Formula & Symmetry & Theory & Remark & Result \\
\hline
Li₄PdSnO₆ & C2 & r2SCAN & - & elastic constant (C44) 43.5 GPa; elastic constant (C55) 47.7 GPa; elastic constant (C66) 73.5 GPa; elastic constant (C15) 15.5 GPa; elastic constant (C25) -22.0 GPa; elastic constant (C35) -1.6 GPa \\
Mg₂PdAu₆ & C2/m & r2SCAN & - & elastic constant (C46) 1.6 GPa \\
Ta4Nb5Pd2 & P-1 & r2SCAN & - & elastic constant (C44) 53.5 GPa; elastic constant (C55) 56.6 GPa; elastic constant (C66) 55.8 GPa; elastic constant (C14) -0.8 GPa; elastic constant (C15) -4.7 GPa; elastic constant (C16) 0.6 GPa \\
Zr₃Pd₃Zn₂Al & Amm2 & r2SCAN & - & elastic constant (C44) 43.5 GPa; elastic constant (C55) 62.7 GPa; elastic constant (C66) 68.6 GPa \\
SrLaBi₂S₆ & P2₁/c & r2SCAN+rVV10 & - & elastic constant (C44) 27.9 GPa; elastic constant (C55) 44.9 GPa; elastic constant (C66) 19.2 GPa; elastic constant (C15) 0.0 GPa; elastic constant (C25) 1.0 GPa; elastic constant (C35) 1.9 GPa \\
Ca₅Co₃Si₄O₁₆ & P1̄ & r2SCAN+U & - & elastic constant (C45) -0.4 GPa; elastic constant (C46) -2.6 GPa; elastic constant (C56) -1.1 GPa \\
NdBO3 & Pnma & r2SCAN & - & elastic constant (C44) 72.2 GPa; elastic constant (C55) 73.2 GPa; elastic constant (C66) 41.4 GPa \\
BaCuIn₂Sn & I4mm & r2SCAN & - & elastic constant (C11) 78.1 GPa; elastic constant (C12) 28.2 GPa; elastic constant (C13) 41.0 GPa; elastic constant (C33) 70.2 GPa; elastic constant (C44) 33.9 GPa; elastic constant (C66) 31.9 GPa \\
Ni₅Al & C2/m & r2SCAN & - & elastic constant (C46) -3.4 GPa \\
C₁₅H₂₃NO₅ & P1 & r2SCAN+rVV10 & - & elastic constant (C45) -1.5 GPa; elastic constant (C46) 0.2 GPa; elastic constant (C56) 0.4 GPa \\
TiNbVMo & F4̄3m & r2SCAN & - & elastic constant (C11) 271 GPa; elastic constant (C12) 112 GPa; elastic constant (C44) 47.0 GPa \\
Sr₂ScAlSe₅ & Cmc2₁ & r2SCAN+rVV10 & - & elastic constant (C44) 22.7 GPa; elastic constant (C55) 38.6 GPa; elastic constant (C66) 30.8 GPa \\
MgZrAg2 & Fm-3m & r2SCAN & - & elastic constant (C11) 125 GPa; elastic constant (C12) 87.5 GPa; elastic constant (C44) 58.3 GPa \\
Mg₂In₂Bi & P1̄ & r2SCAN+rVV10 & - & elastic constant (C24) -0.2 GPa; elastic constant (C25) 0.4 GPa; elastic constant (C26) 0.1 GPa; elastic constant (C34) 1.9 GPa; elastic constant (C35) -1.1 GPa; elastic constant (C36) -0.1 GPa \\
SrPtGe & P2₁3 & r2SCAN & - & elastic constant (C11) 97.1 GPa; elastic constant (C12) 69.0 GPa; elastic constant (C44) 30.3 GPa \\
Ni4PdPt & C2/m & r2SCAN & - & elastic constant (C44) 83.8 GPa; elastic constant (C55) 67.0 GPa; elastic constant (C66) 97.7 GPa; elastic constant (C15) 31.8 GPa; elastic constant (C25) -24.2 GPa; elastic constant (C35) 1.1 GPa \\
La₄NiAg & P2₁/m & r2SCAN & - & elastic constant (C44) 14.4 GPa; elastic constant (C55) 14.6 GPa; elastic constant (C66) 13.9 GPa; elastic constant (C15) -9.5 GPa; elastic constant (C25) -2.1 GPa; elastic constant (C35) -1.0 GPa \\
ErVO₄ & I4₁/a & r2SCAN & - & elastic constant (C11) 278 GPa; elastic constant (C12) 136 GPa; elastic constant (C13) 109 GPa; elastic constant (C33) 239 GPa; elastic constant (C44) 64.0 GPa; elastic constant (C66) 78.1 GPa \\
Ca₂La₃Bi₃ & P6₃/mcm & r2SCAN+rVV10 & - & elastic constant (C11) 94.8 GPa; elastic constant (C12) 42.2 GPa; elastic constant (C13) 17.8 GPa; elastic constant (C33) 84.5 GPa; elastic constant (C44) 20.7 GPa \\
SrMgSi & Pnma & r2SCAN & - & elastic constant (C11) 106 GPa; elastic constant (C12) 18.0 GPa; elastic constant (C13) 21.4 GPa; elastic constant (C22) 105 GPa; elastic constant (C23) 36.6 GPa; elastic constant (C33) 59.4 GPa \\
Ca₂Mg₂Zn₁₅ & R3̄m & r2SCAN & - & elastic constant (C11) 138 GPa; elastic constant (C12) 40.8 GPa; elastic constant (C13) 39.5 GPa; elastic constant (C33) 136 GPa; elastic constant (C44) 37.4 GPa; elastic constant (C14) -4.7 GPa \\
Ca₅Ag₂Au & I4/mcm & r2SCAN & - & elastic constant (C11) 54.9 GPa; elastic constant (C12) 26.3 GPa; elastic constant (C13) 29.7 GPa; elastic constant (C33) 41.5 GPa; elastic constant (C44) 15.9 GPa; elastic constant (C66) 13.8 GPa \\
WMoS₄ & Amm2 & r2SCAN+rVV10 & elastically unstable & elastic constant (C44) -7.9 GPa; elastic constant (C55) 90.9 GPa; elastic constant (C66) 24.5 GPa \\
Y₆Bi₂SbSe₃ & C2/m & r2SCAN+rVV10 & - & elastic constant (C11) 166 GPa; elastic constant (C12) 24.2 GPa; elastic constant (C13) 27.1 GPa; elastic constant (C22) 125 GPa; elastic constant (C23) 65.8 GPa; elastic constant (C33) 124 GPa \\